Simulation summary

Cr on C's site in C (Fd-3m) (charge -1, spin 1/2, about D2d symmetry) was studied in HSE06, where its net spin magnetization summed over all C sites equals 0.05 electrons and its net spin magnetization summed over all Cr sites equals 0.95 electrons.